Computed values

MgHg3SeTe3 (space group R3m), on the lattice of MgCd3SeTe3
functional: r2SCAN
⟨d_NN⟩: 2.765 Å
average nearest-neighbor distance at the 4-coordinate Hg site: 2.806 Å

Sb4S3SeTe2 (space group R3m), +1.8% shear strain between [11-20] and [1-100]
functional: r²SCAN+D3(BJ)
⟨d_NN⟩: 2.798 Å
minimum first-shell distance around Sb: 2.638 Å
distance from Sb to its farthest first-shell neighbor: 3.143 Å

Nb3B4 (space group Immm, no. 71), +3% shear strain between [010] and [001]
functional: r2SCAN
⟨d_NN⟩: 2.061 Å
minimum first-shell distance around B: 1.809 Å
distance from B to its farthest first-shell neighbor: 1.842 Å

BaMgAsBr (space group P4/nmm, no. 129), +2% biaxial strain in the (110) plane, other dimensions held
functional: r2SCAN
⟨d_NN⟩: 2.991 Å
minimum first-shell distance around Br: 3.220 Å
distance from Br to its farthest first-shell neighbor: 3.440 Å

Hg3Zn2Te5 (space group I-4m2), +2.4% uniaxial strain along [001], other dimensions held
functional: r2SCAN
⟨d_NN⟩: 2.757 Å
minimum first-shell distance around Te: 2.695 Å
distance from Te to its farthest first-shell neighbor: 2.857 Å

ordered AlAs0.5Sb0.5 (space group P-4m2, no. 115), +2.4% biaxial strain in the (001) plane, other dimensions held
functional: r2SCAN
⟨d_NN⟩: 2.579 Å
minimum first-shell distance around Sb: 2.675 Å
distance from Sb to its farthest first-shell neighbor: 2.675 Å

Cu2HgSnTe4 (space group I-42m, no. 121), +2.25% biaxial strain in the (001) plane, other dimensions held
functional: r2SCAN
⟨d_NN⟩: 2.685 Å
minimum first-shell distance around Sn: 2.842 Å
distance from Sn to its farthest first-shell neighbor: 2.842 Å

Mg2Sc6C (space group Fm-3m), on the lattice of Mg2Sc6O
functional: r2SCAN
⟨d_NN⟩: 2.450 Å
average nearest-neighbor distance at the 6-coordinate C site: 2.232 Å

LaAu (space group Cmcm, no. 63), on the lattice of LaNi
functional: r2SCAN
⟨d_NN⟩: 2.912 Å
average nearest-neighbor distance at the 9-coordinate Au site: 2.982 Å

TiP-type ZrAs (space group P63/mmc), +5.4% shear strain between [11-20] and [0001]
functional: r2SCAN
⟨d_NN⟩: 2.653 Å
minimum first-shell distance around Zr: 2.626 Å
distance from Zr to its farthest first-shell neighbor: 2.877 Å

GaAl6P4As3 (space group R3m), +2% biaxial strain in the (11-20) plane, other dimensions held
functional: PBEsol
⟨d_NN⟩: 2.419 Å
minimum first-shell distance around Al: 2.403 Å
distance from Al to its farthest first-shell neighbor: 2.497 Å

Zn5SSe4 (space group R3m), +2.4% biaxial strain in the (11-20) plane, other dimensions held
functional: PBEsol
⟨d_NN⟩: 2.434 Å
minimum first-shell distance around S: 2.361 Å
distance from S to its farthest first-shell neighbor: 2.431 Å

MgLuCu3Ag (space group R3m, no. 160), on the lattice of MgScCu3Ag
functional: r2SCAN
⟨d_NN⟩: 2.659 Å
average nearest-neighbor distance at the 16-coordinate Lu site: 3.018 Å

Co3PtSi4 (space group R3, no. 146), on the lattice of Co3NiSi4
functional: r2SCAN
⟨d_NN⟩: 2.278 Å
average nearest-neighbor distance at the 13-coordinate Pt site: 2.547 Å

GaAlNAs (space group R3m, no. 160), +3.6% shear strain between [0001] and [11-20]
functional: PBEsol
⟨d_NN⟩: 2.081 Å
minimum first-shell distance around Ga: 1.973 Å
distance from Ga to its farthest first-shell neighbor: 1.973 Å

BeTe (space group F-43m, no. 216), +3.38% shear strain between [110] and [001]
functional: r2SCAN
⟨d_NN⟩: 2.431 Å
minimum first-shell distance around Te: 2.431 Å
distance from Te to its farthest first-shell neighbor: 2.475 Å